Relaxed structures from a DFT study of these cases:
- a C dangling bond (backed by three Si) with added Br near the interface of SiO2 on the polar faces of 4H-SiC
- a C dangling bond (backed by three Si) near the interface of SiO2 on the polar faces of 4H-SiC

They can include metastable forms and reference structures, such as a clean host or a free molecule. Learned potentials proposed many of the starting structures, and made any amorphous part.

A periodic cell (BrC91H7O63Si120), relaxed in r2SCAN:
282
Lattice="11.0972 0 0 -0.4268 11.089 0 -0.8096 0.6209 25.9901" pbc="T T T"
C 4.051 4.623 0.497
C 4.936 1.622 0.629
C 3.15 7.591 0.631
C 10.846 0.098 0.735
C 0.942 5.304 0.749
C 6.148 6.847 0.698
C 8.26 9.012 0.697
C 2.313 10.542 0.725
C 7.942 1.034 0.759
C 1.892 2.379 0.847
C 10.005 3.026 0.774
C 7.02 3.876 0.792
C 9.155 6.051 0.811
C 0.17 8.271 0.797
C 5.289 9.796 0.763
Si 3.651 2.894 1.247
Si 2.736 5.831 1.18
Si 5.727 5.118 1.296
Si 4.862 8.066 1.321
Si 1.884 8.8 1.329
Si 7.017 10.308 1.262
Si 4.026 11.03 1.341
Si 1.45 0.624 1.367
Si 6.585 2.165 1.37
Si 0.578 3.578 1.404
Si 8.725 4.3 1.394
Si -0.249 6.577 1.448
Si 7.837 7.31 1.361
Si 9.97 9.486 1.364
Si 9.626 1.347 1.489
C 2.736 5.829 3.131
C 3.619 2.89 3.173
C 5.715 5.104 3.199
C 7.859 7.313 3.24
C 4.864 8.062 3.209
C 1.891 8.796 3.222
C 7.019 10.302 3.187
C 4.024 11.025 3.227
C 1.46 0.658 3.251
C 9.594 1.377 3.327
C 6.58 2.145 3.251
C 0.602 3.61 3.275
C 8.724 4.344 3.267
C -0.249 6.569 3.297
C 9.987 9.515 3.25
Si 2.331 4.116 3.827
Si 4.436 6.333 3.824
Si 1.48 7.063 3.848
Si 6.575 8.564 3.836
Si 6.158 0.419 3.859
Si 3.178 1.167 3.851
Si 0.2 1.886 3.918
Si 8.289 2.621 3.893
Si 5.303 3.382 3.856
Si 10.427 4.841 3.903
Si 7.426 5.586 3.857
Si 9.564 7.803 3.893
Si 3.594 9.297 3.856
Si 0.606 10.016 3.875
Si 8.713 10.742 3.894
C 2.334 4.118 5.737
C 7.433 5.59 5.749
C 4.444 6.338 5.73
C 1.482 7.067 5.745
C 6.578 8.56 5.736
C 6.159 0.41 5.753
C 3.176 1.165 5.756
C 0.193 1.89 5.793
C 8.29 2.624 5.773
C 5.305 3.376 5.753
C 10.432 4.845 5.778
C 9.573 7.805 5.774
C 3.597 9.297 5.754
C 0.611 10.023 5.771
C 8.714 10.749 5.777
Si 1.474 0.662 6.403
Si 9.571 1.388 6.388
Si 6.578 2.131 6.381
Si 3.604 2.886 6.389
Si 0.631 3.623 6.384
Si 8.718 4.355 6.379
Si 5.721 5.107 6.367
Si 2.753 5.839 6.383
Si -0.227 6.575 6.376
Si 7.854 7.323 6.367
Si 4.874 8.062 6.372
Si 1.898 8.792 6.388
Si 10.001 9.528 6.401
Si 7.006 10.272 6.396
Si 4.028 11.019 6.39
C 5.72 5.11 8.249
C 7.855 7.33 8.243
C 1.473 0.667 8.293
C 9.572 1.389 8.261
C 6.576 2.124 8.264
C 3.607 2.882 8.288
C 0.638 3.625 8.263
C 8.724 4.355 8.255
C 2.752 5.839 8.282
C -0.219 6.581 8.252
C 4.88 8.062 8.268
C 1.9 8.795 8.28
C 10.005 9.534 8.286
C 7.009 10.277 8.289
C 4.028 11.018 8.287
Si 6.986 3.856 8.845
Si 9.156 6.113 8.834
Si 7.869 0.916 8.921
Si 4.877 1.649 8.943
Si 1.904 2.398 8.929
Si 10.033 3.104 8.857
Si 4.027 4.606 8.922
Si 1.046 5.345 8.916
Si 6.158 6.83 8.895
Si 3.182 7.565 8.92
Si 0.192 8.3 8.907
Si 8.291 9.044 8.909
Si 5.303 9.782 8.925
Si 2.326 10.52 8.919
Si -0.669 11.264 8.914
C 10.047 3.095 10.718
C 6.981 3.848 10.696
C 9.158 6.12 10.684
C 7.875 0.922 10.832
C 1.904 2.409 10.836
C 4.034 4.609 10.829
C 1.047 5.343 10.826
C 6.162 6.83 10.792
C 3.189 7.569 10.826
C 0.19 8.296 10.799
C 8.293 9.045 10.804
C 5.306 9.784 10.83
C 2.324 10.524 10.808
C -0.671 11.274 10.806
C 4.877 1.65 10.872
Si 8.728 4.354 11.113
Si 1.469 0.675 11.419
Si 5.767 5.093 11.398
Si -0.261 6.562 11.408
Si 7.878 7.3 11.4
Si 1.893 8.8 11.429
Si 10.011 9.543 11.408
Si 7.017 10.279 11.448
Si 9.584 1.426 11.462
Si 6.603 2.163 11.46
Si 3.598 2.9 11.505
Si 0.6 3.622 11.464
Si 2.761 5.845 11.46
Si 4.898 8.061 11.471
Si 4.019 10.998 11.485
C 8.737 4.34 12.838
C 1.476 0.677 13.276
C 5.813 5.081 13.279
C -0.287 6.536 13.312
C 7.899 7.272 13.298
C 1.877 8.798 13.305
C 10.015 9.56 13.278
C 7.02 10.281 13.336
C 9.584 1.455 13.441
C 6.618 2.177 13.394
C 0.564 3.627 13.418
C 2.783 5.862 13.365
C 4.918 8.057 13.413
C 4.019 10.982 13.406
C 3.583 2.921 13.468
Si 7.635 5.44 13.812
Si 8.354 2.881 13.896
Si 10.194 4.794 13.865
Si 4.553 6.302 13.931
Si 1.42 7.074 13.908
Si 9.594 7.818 13.865
Si 0.617 10.047 13.901
Si 8.728 10.781 13.94
Si 6.168 0.427 13.973
Si 3.164 1.147 13.972
Si 0.227 1.875 14.003
Si 5.346 3.414 13.973
Si 2.249 4.197 14.043
Si 6.661 8.53 13.977
Si 3.557 9.219 14.042
C 8.718 4.409 15.162
H 1.263 7.148 15.356
O 9.535 7.955 15.497
O 0.673 10.216 15.549
O 6.057 0.423 15.589
O 2.964 1.027 15.605
O 5.51 3.629 15.606
O 4.794 6.171 15.561
O 6.987 8.573 15.611
O 8.732 10.531 15.573
O 0.441 1.665 15.665
O 2.007 4.487 15.658
O 3.338 8.953 15.662
Si 8.485 9.022 16.145
Si 1.539 0.548 16.238
H 8.697 4.451 16.248
Si 5.193 4.923 16.529
Si 6.235 0.749 17.147
H 10.423 1.777 17.067
Si 2.409 5.147 17.09
O 2.453 6.763 17.098
Si 3.097 8.256 17.122
O 7.463 1.787 17.295
O 3.887 4.585 17.42
O 4.902 1.461 17.747
O 6.287 5.296 17.652
O 8.755 8.989 17.712
O 4.558 8.187 17.798
O 1.234 11.509 17.84
O 10.036 1.553 17.926
O 6.094 10.414 17.88
O 2.117 9.117 18.081
O 1.495 4.582 18.296
Si 8.623 2.167 18.356
O 8.729 3.791 18.482
O 8.959 6.505 18.669
Si 5.589 9.078 18.654
Si 8.401 8.006 18.941
Si 1.502 10.334 18.956
Si 4.581 2.224 19.144
O 6.79 8.077 19.062
O 3.018 2.613 19.262
Si 5.903 5.051 19.251
O 5.515 3.493 19.406
Si 8.719 5.095 19.446
Si 1.905 3.715 19.615
H 4.854 5.943 19.732
O 0.095 10.001 19.665
O 8.192 1.465 19.75
O 4.865 9.567 20
O 7.255 5.244 20.123
O 0.559 2.996 20.159
O 2.525 10.69 20.183
O 4.991 1.178 20.297
O 9.063 8.596 20.278
O 9.838 4.891 20.586
Si 4.078 10.784 20.692
O 2.458 4.7 20.809
Si -0.985 9.695 20.825
Si 8.71 1.184 21.25
Si -0.488 3.623 21.235
O 9.299 11.011 21.296
O 9.556 2.504 21.689
O 1.016 6.723 21.709
Si 1.686 5.3 22.107
O -0.247 9.028 22.105
O 7.395 0.921 22.167
O 4.545 10.701 22.245
O 0.451 4.253 22.421
Si 0.148 7.613 22.753
Si 5.68 11.555 23.052
O 9.899 6.782 23.176
O 2.594 5.563 23.42
O 5.359 1.675 23.782
O 1.104 7.81 24.047
O 8.839 4.437 24.099
O 9.516 1.888 24.229
O 4.043 3.67 24.193
O 2.848 1.347 24.262
O 5.1 5.941 24.325
O 3.898 8.097 24.277
O 6.618 8.261 24.25
O 2.298 9.986 24.301
O 8.751 10.256 24.34
O 6.214 10.699 24.306
O 0.002 11.281 24.296
Si 9.498 5.908 24.474
Si 3.668 5.158 24.579
Si 4.154 2.175 24.715
Si 5.307 7.475 24.82
Si 2.396 8.46 24.764
Si 7.309 9.646 24.83
Si 9.608 11.575 24.85
Br 0.905 3.293 24.905
Si 1.514 11.255 24.861
Si 8.749 3.089 25.03
O -0.212 5.914 25.326
O 8.371 6.711 25.338
O 7.354 2.196 25.372
H 6.238 4.479 25.689
H -0.666 8.833 25.693
H 4.448 10.421 25.659

A periodic cell (BrC91H7O63Si120, charge +1, net moment 1 μB), relaxed in r2SCAN:
282
Lattice="11.0972 0 0 -0.4268 11.089 0 -0.8096 0.6209 25.9901" pbc="T T T"
C 4.045 4.628 0.491
C 4.93 1.625 0.628
C 3.149 7.599 0.627
C 10.839 0.099 0.73
C 0.936 5.294 0.728
C 6.146 6.849 0.695
C 8.259 9.014 0.694
C 2.308 10.55 0.722
C 7.936 1.033 0.753
C 1.889 2.394 0.816
C 9.996 3.022 0.769
C 7.011 3.876 0.786
C 9.16 6.048 0.798
C 0.17 8.273 0.794
C 5.285 9.799 0.759
Si 3.65 2.903 1.245
Si 2.739 5.843 1.182
Si 5.722 5.123 1.295
Si 4.86 8.071 1.321
Si 1.883 8.807 1.331
Si 7.011 10.309 1.261
Si 4.021 11.034 1.341
Si 1.439 0.628 1.363
Si 6.576 2.167 1.369
Si 0.554 3.577 1.414
Si 8.716 4.298 1.389
Si 7.831 7.318 1.357
Si 9.964 9.49 1.365
Si 9.617 1.345 1.491
Si -0.259 6.593 1.454
C 2.734 5.832 3.127
C 1.457 0.663 3.244
C 6.578 2.145 3.247
C 3.614 2.892 3.167
C 5.713 5.104 3.195
C 7.861 7.311 3.234
C 4.863 8.063 3.207
C 1.891 8.799 3.22
C 9.987 9.515 3.248
C 7.018 10.302 3.183
C 4.022 11.027 3.224
C 9.591 1.377 3.325
C 0.6 3.607 3.272
C 8.722 4.346 3.26
C -0.244 6.566 3.293
Si 2.33 4.118 3.828
Si 4.435 6.335 3.825
Si 6.573 8.565 3.836
Si 6.155 0.42 3.861
Si 3.176 1.169 3.851
Si 0.195 1.884 3.922
Si 8.285 2.622 3.893
Si 5.3 3.383 3.856
Si 10.422 4.84 3.904
Si 7.422 5.586 3.857
Si 1.483 7.068 3.852
Si 9.562 7.806 3.894
Si 3.594 9.3 3.858
Si 0.605 10.019 3.875
Si 8.71 10.742 3.896
C 5.303 3.376 5.75
C 2.333 4.119 5.735
C 7.432 5.59 5.746
C 4.443 6.338 5.727
C 1.482 7.068 5.744
C 6.578 8.559 5.733
C 6.159 0.41 5.752
C 3.174 1.166 5.753
C 0.192 1.89 5.792
C 8.288 2.625 5.771
C 10.431 4.845 5.775
C 9.573 7.804 5.771
C 3.597 9.298 5.753
C 0.611 10.025 5.768
C 8.713 10.748 5.775
Si 1.474 0.663 6.405
Si 9.57 1.389 6.391
Si 6.577 2.13 6.383
Si 3.603 2.886 6.391
Si 0.63 3.623 6.387
Si 8.716 4.355 6.38
Si 5.72 5.106 6.368
Si 2.753 5.839 6.386
Si -0.226 6.575 6.378
Si 7.853 7.322 6.368
Si 4.874 8.062 6.373
Si 1.898 8.794 6.39
Si 10.001 9.529 6.403
Si 7.005 10.272 6.399
Si 4.027 11.02 6.392
C 5.719 5.11 8.247
C 7.855 7.331 8.241
C 1.473 0.668 8.292
C 9.57 1.389 8.261
C 6.575 2.124 8.263
C 3.606 2.882 8.287
C 0.637 3.626 8.262
C 8.723 4.355 8.253
C 2.752 5.84 8.281
C -0.22 6.58 8.251
C 4.879 8.062 8.266
C 1.9 8.795 8.279
C 10.005 9.534 8.284
C 7.008 10.277 8.288
C 4.027 11.018 8.287
Si 6.986 3.855 8.846
Si 9.156 6.113 8.836
Si 7.869 0.915 8.924
Si 4.877 1.649 8.946
Si 1.904 2.398 8.932
Si 10.033 3.104 8.86
Si 4.027 4.606 8.924
Si 1.047 5.344 8.919
Si 6.158 6.83 8.897
Si 3.183 7.564 8.922
Si 0.193 8.3 8.91
Si 8.291 9.044 8.911
Si 5.303 9.782 8.928
Si 2.326 10.52 8.922
Si -0.669 11.264 8.917
C 10.047 3.094 10.72
C 6.98 3.848 10.695
C 9.158 6.12 10.683
C 7.875 0.922 10.832
C 1.904 2.409 10.835
C 4.034 4.609 10.828
C 1.047 5.343 10.826
C 6.162 6.83 10.791
C 3.189 7.569 10.826
C 0.19 8.296 10.798
C 8.293 9.045 10.804
C 5.306 9.784 10.829
C 2.323 10.524 10.808
C -0.671 11.274 10.806
C 4.877 1.65 10.871
Si 8.726 4.357 11.116
Si 1.469 0.676 11.423
Si 5.766 5.094 11.402
Si -0.262 6.562 11.413
Si 7.877 7.301 11.404
Si 1.892 8.801 11.433
Si 10.009 9.544 11.411
Si 9.583 1.427 11.468
Si 6.602 2.164 11.464
Si 3.598 2.901 11.511
Si 0.6 3.623 11.47
Si 2.76 5.846 11.465
Si 4.897 8.062 11.475
Si 7.016 10.28 11.452
Si 4.018 10.999 11.49
C 8.74 4.337 12.839
C 1.477 0.677 13.277
C 5.815 5.08 13.279
C -0.286 6.535 13.313
C 7.9 7.271 13.299
C 1.878 8.797 13.306
C 10.016 9.559 13.279
C 7.021 10.279 13.337
C 9.585 1.454 13.442
C 6.619 2.176 13.395
C 0.566 3.627 13.419
C 2.784 5.861 13.366
C 4.919 8.056 13.414
C 4.02 10.981 13.407
C 3.584 2.92 13.469
Si 7.635 5.439 13.816
Si 8.354 2.88 13.9
Si 10.194 4.794 13.869
Si 4.555 6.301 13.935
Si 1.42 7.074 13.913
Si 9.594 7.817 13.869
Si 0.618 10.047 13.905
Si 8.728 10.78 13.944
Si 6.168 0.427 13.977
Si 3.164 1.147 13.976
Si 0.228 1.875 14.008
Si 5.347 3.414 13.977
Si 2.25 4.197 14.048
Si 6.661 8.529 13.981
Si 3.557 9.219 14.047
C 8.716 4.41 15.164
H 1.26 7.148 15.359
O 9.536 7.955 15.499
O 6.058 0.422 15.59
O 2.965 1.027 15.607
O 5.513 3.629 15.607
O 4.798 6.17 15.562
O 6.989 8.572 15.613
O 0.673 10.216 15.55
O 8.733 10.53 15.575
O 0.442 1.666 15.666
O 2.007 4.487 15.659
O 3.337 8.95 15.663
Si 1.539 0.548 16.242
H 8.695 4.452 16.249
Si 8.486 9.021 16.15
Si 5.195 4.922 16.534
Si 6.24 0.745 17.15
H 10.431 1.777 17.085
Si 2.41 5.146 17.093
O 2.453 6.761 17.098
Si 3.097 8.254 17.126
O 7.47 1.782 17.293
O 3.888 4.583 17.421
O 6.29 5.294 17.656
O 8.758 8.989 17.716
O 4.909 1.458 17.75
O 4.559 8.184 17.798
O 1.234 11.509 17.842
O 10.04 1.547 17.94
O 6.099 10.409 17.879
O 2.115 9.116 18.081
O 1.495 4.577 18.296
Si 8.625 2.166 18.358
O 8.734 3.79 18.479
O 8.964 6.504 18.669
Si 5.592 9.073 18.653
Si 8.403 8.003 18.944
Si 1.502 10.333 18.956
Si 4.587 2.222 19.146
O 6.792 8.072 19.063
O 3.023 2.607 19.262
Si 5.908 5.05 19.256
O 5.518 3.493 19.411
Si 8.723 5.094 19.443
Si 1.91 3.707 19.611
H 4.86 5.943 19.738
O 0.095 10.002 19.667
O 8.187 1.471 19.755
O 4.867 9.564 19.999
O 7.262 5.241 20.126
O 0.567 2.989 20.164
O 2.525 10.687 20.185
O 4.995 1.176 20.302
O 9.064 8.593 20.283
O 9.844 4.889 20.583
Si 4.078 10.78 20.686
O 2.463 4.696 20.806
Si -0.988 9.697 20.823
Si 8.709 1.187 21.25
Si -0.485 3.62 21.229
O 9.294 11.01 21.301
O 9.561 2.504 21.695
O 1.034 6.732 21.703
Si 1.691 5.301 22.094
O -0.248 9.033 22.108
O 7.397 0.927 22.177
O 4.542 10.694 22.243
O 0.452 4.26 22.42
Si 0.161 7.619 22.74
Si 5.677 11.547 23.044
O 9.922 6.767 23.168
O 2.593 5.562 23.417
O 5.35 1.656 23.793
O 8.822 4.439 24.103
O 1.1 7.811 24.053
O 9.515 1.891 24.23
O 4.052 3.672 24.195
O 2.824 1.371 24.268
O 5.103 5.943 24.324
O 3.9 8.104 24.273
O 6.636 8.242 24.261
O 2.301 9.995 24.298
O 8.752 10.253 24.338
O 6.209 10.683 24.299
O -0.002 11.29 24.295
Si 9.511 5.892 24.451
Si 3.671 5.161 24.568
Si 4.15 2.175 24.713
Si 5.306 7.478 24.814
Si 2.397 8.466 24.756
Si 7.31 9.642 24.823
Si 9.603 11.573 24.843
Br 0.905 3.304 24.89
Si 1.51 11.258 24.855
Si 8.737 3.082 25.026
O -0.191 5.856 25.325
O 8.448 6.748 25.344
O 7.346 2.188 25.37
H 6.229 4.476 25.682
H -0.665 8.832 25.689
H 4.447 10.424 25.655

A periodic cell (BrC91H7O63Si120, charge +2), relaxed in r2SCAN:
282
Lattice="11.0972 0 0 -0.4268 11.089 0 -0.8096 0.6209 25.9901" pbc="T T T"
C 4.043 4.629 0.487
C 4.927 1.625 0.627
C 3.147 7.601 0.623
C 10.837 0.1 0.727
C 7.934 1.034 0.747
C 0.931 5.291 0.719
C 6.145 6.85 0.692
C 8.258 9.015 0.691
C 2.306 10.553 0.719
C 1.887 2.398 0.803
C 9.992 3.022 0.765
C 7.008 3.876 0.782
C 9.162 6.047 0.791
C 0.17 8.274 0.791
C 5.283 9.8 0.756
Si 3.647 2.907 1.242
Si 2.737 5.847 1.178
Si 5.718 5.126 1.291
Si 4.857 8.073 1.317
Si 1.882 8.811 1.329
Si 7.007 10.311 1.257
Si 4.018 11.036 1.338
Si 1.434 0.63 1.358
Si 6.571 2.168 1.366
Si 0.546 3.577 1.412
Si 8.711 4.297 1.384
Si 7.826 7.323 1.354
Si 9.961 9.493 1.363
Si 9.613 1.345 1.489
Si -0.263 6.599 1.453
C 2.732 5.832 3.124
C 1.456 0.665 3.24
C 6.577 2.144 3.244
C 3.612 2.892 3.165
C 5.712 5.104 3.193
C 7.862 7.311 3.23
C 4.862 8.064 3.204
C 1.89 8.8 3.218
C 9.986 9.516 3.246
C 7.017 10.302 3.18
C 4.02 11.027 3.223
C 9.589 1.377 3.323
C 0.599 3.606 3.27
C 8.721 4.347 3.256
C -0.243 6.566 3.289
Si 3.174 1.17 3.848
Si 2.329 4.12 3.825
Si 4.434 6.336 3.823
Si 6.571 8.567 3.833
Si 6.153 0.42 3.858
Si 0.193 1.884 3.92
Si 8.283 2.623 3.891
Si 5.297 3.384 3.852
Si 10.42 4.841 3.901
Si 7.42 5.587 3.854
Si 1.483 7.071 3.85
Si 9.56 7.808 3.892
Si 3.592 9.302 3.856
Si 0.604 10.021 3.873
Si 8.707 10.743 3.894
C 5.303 3.376 5.747
C 2.332 4.119 5.734
C 7.431 5.59 5.744
C 4.442 6.338 5.725
C 1.482 7.069 5.743
C 6.578 8.559 5.73
C 6.158 0.409 5.75
C 3.174 1.166 5.751
C 0.191 1.891 5.792
C 8.287 2.625 5.769
C 10.431 4.845 5.772
C 9.573 7.804 5.769
C 3.597 9.298 5.751
C 0.611 10.026 5.766
C 8.713 10.748 5.774
Si 1.474 0.663 6.404
Si 9.57 1.389 6.389
Si 6.576 2.13 6.381
Si 3.603 2.885 6.389
Si 0.63 3.622 6.386
Si 8.716 4.354 6.377
Si 5.719 5.105 6.365
Si 2.752 5.838 6.384
Si -0.226 6.575 6.376
Si 7.853 7.322 6.365
Si 4.874 8.061 6.371
Si 1.899 8.794 6.388
Si 10.002 9.529 6.401
Si 7.005 10.271 6.397
Si 4.027 11.019 6.39
C 5.719 5.11 8.246
C -0.219 6.58 8.249
C 7.855 7.331 8.239
C 1.473 0.668 8.292
C 9.57 1.388 8.261
C 6.574 2.123 8.262
C 3.606 2.883 8.286
C 0.637 3.626 8.263
C 8.723 4.355 8.252
C 2.752 5.84 8.28
C 4.879 8.062 8.264
C 1.9 8.796 8.277
C 10.005 9.534 8.283
C 7.007 10.277 8.287
C 4.027 11.018 8.286
Si 6.986 3.853 8.845
Si 9.157 6.112 8.835
Si 7.869 0.913 8.925
Si 4.877 1.647 8.947
Si 1.905 2.397 8.934
Si 10.033 3.103 8.862
Si 4.028 4.604 8.925
Si 1.048 5.344 8.92
Si 6.158 6.829 8.896
Si 3.184 7.563 8.922
Si 0.195 8.299 8.91
Si 8.292 9.043 8.911
Si 5.304 9.781 8.928
Si 2.328 10.519 8.922
Si -0.667 11.263 8.917
C 10.048 3.093 10.723
C 6.979 3.847 10.694
C 9.158 6.121 10.682
C 7.875 0.922 10.832
C 1.904 2.41 10.836
C 4.034 4.609 10.828
C 1.048 5.343 10.826
C 6.162 6.83 10.79
C 3.189 7.569 10.825
C 0.19 8.296 10.797
C 8.293 9.045 10.803
C 5.306 9.784 10.829
C 2.324 10.524 10.808
C -0.671 11.275 10.806
C 4.876 1.65 10.872
Si 8.72 4.362 11.117
Si 1.467 0.678 11.426
Si 5.764 5.096 11.404
Si -0.264 6.564 11.416
Si 7.874 7.303 11.406
Si 1.891 8.802 11.437
Si 10.008 9.545 11.415
Si 9.581 1.427 11.475
Si 6.6 2.165 11.469
Si 3.597 2.903 11.516
Si 0.599 3.625 11.476
Si 2.759 5.848 11.47
Si 4.896 8.064 11.479
Si 7.014 10.281 11.456
Si 4.016 11 11.494
C 8.747 4.329 12.839
C 1.479 0.676 13.278
C 5.82 5.077 13.278
C -0.284 6.533 13.314
C 7.903 7.267 13.298
C 1.879 8.795 13.307
C 10.018 9.557 13.28
C 7.023 10.277 13.338
C 9.587 1.451 13.443
C 6.621 2.174 13.396
C 0.569 3.625 13.419
C 2.787 5.86 13.367
C 4.922 8.055 13.414
C 4.021 10.979 13.408
C 3.586 2.919 13.47
Si 7.636 5.439 13.821
Si 8.354 2.878 13.907
Si 10.196 4.795 13.876
Si 4.557 6.301 13.942
Si 1.421 7.074 13.92
Si 9.595 7.817 13.875
Si 0.618 10.047 13.912
Si 6.168 0.426 13.985
Si 3.165 1.147 13.983
Si 0.23 1.875 14.017
Si 5.348 3.414 13.985
Si 6.662 8.529 13.988
Si 8.728 10.779 13.952
Si 2.25 4.198 14.057
Si 3.557 9.218 14.055
C 8.716 4.411 15.165
H 1.259 7.148 15.365
O 9.537 7.954 15.501
O 6.058 0.421 15.594
O 2.965 1.025 15.61
O 5.518 3.631 15.609
O 4.806 6.169 15.563
O 6.992 8.569 15.614
O 0.672 10.218 15.553
O 8.734 10.527 15.578
O 0.445 1.667 15.668
O 2.001 4.489 15.662
O 3.336 8.947 15.665
Si 8.488 9.019 16.16
Si 1.54 0.548 16.252
H 8.694 4.454 16.25
Si 5.197 4.922 16.543
H 10.44 1.795 17.107
Si 2.407 5.145 17.1
O 2.452 6.76 17.095
Si 3.097 8.252 17.134
Si 6.244 0.743 17.157
O 7.476 1.778 17.289
O 3.885 4.58 17.418
O 6.29 5.294 17.662
O 8.762 8.988 17.723
O 4.914 1.457 17.754
O 4.561 8.182 17.798
O 1.235 11.51 17.848
O 6.103 10.403 17.877
O 10.042 1.545 17.952
O 2.113 9.117 18.081
O 1.493 4.573 18.3
Si 8.625 2.166 18.363
O 8.734 3.791 18.476
O 8.966 6.503 18.669
Si 5.594 9.07 18.656
Si 8.404 8 18.95
Si 1.5 10.331 18.963
O 6.793 8.068 19.063
Si 4.589 2.221 19.151
O 3.025 2.605 19.261
Si 5.911 5.05 19.265
O 5.519 3.493 19.415
Si 8.726 5.093 19.443
Si 1.911 3.703 19.614
H 4.862 5.943 19.744
O 0.091 10.002 19.668
O 8.178 1.474 19.758
O 4.868 9.562 19.999
O 7.267 5.239 20.13
O 0.57 2.984 20.17
O 2.524 10.684 20.189
O 4.994 1.174 20.306
O 9.063 8.59 20.29
O 9.85 4.887 20.582
Si 4.077 10.778 20.687
O 2.464 4.694 20.807
Si -0.991 9.7 20.824
Si -0.484 3.618 21.23
Si 8.706 1.189 21.25
O 9.29 11.011 21.302
O 9.558 2.505 21.698
O 1.037 6.736 21.701
Si 1.69 5.303 22.09
O -0.249 9.039 22.112
O 7.397 0.928 22.183
O 4.54 10.689 22.245
O 0.451 4.263 22.424
Si 0.162 7.623 22.735
Si 5.675 11.544 23.042
O 9.924 6.767 23.164
O 2.59 5.565 23.417
O 5.347 1.649 23.797
O 8.813 4.441 24.103
O 1.095 7.812 24.056
O 9.513 1.893 24.23
O 4.053 3.673 24.195
O 2.813 1.381 24.27
O 5.105 5.943 24.323
O 3.9 8.106 24.272
O 6.642 8.236 24.263
O 2.304 9.999 24.296
O 8.752 10.251 24.337
O 6.206 10.68 24.3
O -0.004 11.295 24.293
Si 9.512 5.889 24.439
Si 3.671 5.163 24.56
Si 4.147 2.176 24.708
Si 2.396 8.468 24.749
Si 5.306 7.478 24.808
Si 7.31 9.641 24.817
Si 1.508 11.259 24.85
Si 9.6 11.572 24.836
Br 0.905 3.309 24.882
Si 8.731 3.082 25.021
O -0.19 5.837 25.323
O 8.468 6.758 25.345
O 7.343 2.184 25.369
H 6.224 4.475 25.678
H -0.665 8.832 25.687
H 4.443 10.424 25.651
